Simulation summary

At the r2SCAN ΔSCF on r2SCAN+rVV10 geometries level, a surface Hf atom (bonded to 6 O, and to O of the adsorbate; 1.8 Å below the adsorbate-free surface's top heavy atom; one of 2 alike) beside reacted CO2 (turned into CHO3 (with OH from the slab, on Hf)) on hydroxylated monoclinic HfO2(-111), with 2.3 terminal OH and 2.3 bridging OH per nm² (coverage 0.76 per nm²) (remark: its lab check passed, but had no case like this; its calibration, in a metal, may not carry over; other products may be lower; less sure for a transition metal in a compound) shows a Hf 4f7/2 core ionization energy (relative to the vacuum level of the surface with no adsorbate, calibrated using one experimental peak) of 21.44 eV.